Calculated properties

ZnCdMg2S4 in I-42m, tetragonal | Boltzmann transport at a constant relaxation time (r²SCAN's bands fitted to HSE06's, with spin-orbit coupling) | maximum n-type power factor at 600 K (τ = 10 fs) 5.4 μW/(cm K²) | peak thermoelectric power factor (PF) for electrons along the most favorable axis at 600 K with a constant relaxation time of 10 fs 5.6 μW/(cm K²) | (S²σ)_max for hole doping (CRTA, τ = 10 fs, T = 600 K) 55.5 μW/(cm K²) | best-axis power factor S²σ at optimal hole doping at 600 K for a relaxation time of 10 fs 57.9 μW/(cm K²) | hole conductivity effective mass at p = 10²¹ cm⁻³ and 600 K 1.27 m₀ | Seebeck coefficient at 600 K and a hole concentration of 10²¹ cm⁻³ in the constant relaxation time approximation 158.3 uV/K